Computed values

- CdLi₂SiSe₄ (#82): DFT-PBE (remark: without LO-TO splitting) maximum zone-center phonon frequency (no LO-TO splitting) 394 cm⁻¹
- InGa2As3 (I-4m2), -0.8% biaxial strain in the (001) plane: GFN1-xTB (tight binding) (remark: without LO-TO splitting) maximum zone-center phonon frequency (no LO-TO splitting) 240 cm⁻¹